First-principles data

| Crystal | Space group | Theory | Softest optical mode frequency at q = 0 (negative if unstable) [1/cm] |
|---|---|---|---|
| CrTaC2 | P4/mmm | MACE-MPA-0 (machine-learned potential) | -132.8 |